Simulation summary

## Be2STe3Zn2 in Cm, no. 8
HLE17 results
electron band mass: 0.28 m0

## Ag2ZnSiTe4 in I-4
DFT (PBEsol) results
electron band mass: 0.07 m0

## GaOPS3 in P1, no. 1
DFT (PBEsol) results
remark: doubtful
electron band mass: 0.80 m0

## CsF6Ge2K in Pm, no. 6
mBJ results
remark: doubtful
electron band mass: 1.56 m0

## Br3Cs4Cu in Cmmm, no. 65
DFT (PBEsol) results
electron band mass: 0.60 m0

## BiCaTe3 in C2/m, no. 12
DFT (PBEsol) results
electron band mass: 1.00 m0

## ClI2Rh in C2/m, no. 12
r2SCAN+D3(BJ)-ATM results
electron band mass: 1.13 m0

## BeCd2Se4Zn in P-42m, no. 111
DFT-LDA results
electron band mass: 0.10 m0

## Ga2InSb3 in Imm2, no. 44
TASK results
electron band mass: 0.03 m0

## Be2Cd3S4Te in R3m, no. 160
r2SCAN meta-GGA results
electron band mass: 0.22 m0

## Mg3Se2Te in Imm2, no. 44
r2SCAN meta-GGA results
electron band mass: 0.21 m0

## Al4Si4Te3S in Pm
rVV10 results
electron band mass: 0.50 m0

## GeMg2P4Sn in I-4, no. 82
optB88-vdW results
remark: doubtful
electron band mass: 0.16 m0

## AgH6RhTl2 in P-3m1, no. 164
OFR2 results
electron band mass: 0.50 m0

## AgAsBa2 in R-3m, no. 166
DFT (PBEsol) results
electron band mass: 0.27 m0

## Zn3Mg3Se5Te in P3m1
DFT (PBEsol) results
electron band mass: 0.12 m0

## O8Ta2Zn3 in Cmce, no. 64
AK13 results
electron band mass: 2.50 m0

## In2Se2BrI in Cm
SCAN+rVV10 results
electron band mass: 0.20 m0

## CoZn3Te4 in P-42m
HSE06 hybrid DFT results
remark: doubtful
electron band mass: 1.52 m0

## Al2AsGa2Sb3 in Cm, no. 8
HSE06 hybrid DFT results
electron band mass: 0.10 m0

## K3O4Pd2Rb in Cm, no. 8
r2SCAN+D3(BJ) results
remark: doubtful
electron band mass: 2.98 m0

## KNaMgSiS4 in I222
AM05 results
electron band mass: 0.30 m0

## ClLi2O6Sc in R-3, no. 148
SCAN+rVV10 results
electron band mass: 1.13 m0

## CdPb2Se3 in P-3m1, no. 164
rMS-RPBEl results
electron band mass: 0.23 m0